Task: estimate the PET-OMat-S (machine-learned potential) result for hexagonal WN (tungsten mononitride) in P63/mmc.
Answer: elastic modulus C44 205.7 GPa

Task: estimate the PBEsol result for cubic C1 In1 Mn3 in Pm-3m.
Answer: elastic modulus C44 106.6 GPa, maximum atom-resolved spin moment 1.476 μB, νH 0.261, polycrystalline longitudinal sound velocity 6.651 km s⁻¹, transverse sound velocity vt of the polycrystalline aggregate 3.783 km s⁻¹ and θD from the mean sound velocity 554.5 K